diindium triselenide (#186) by optB86b-vdW → theoretical electronic band gap of an unsupported layer 0.41 eV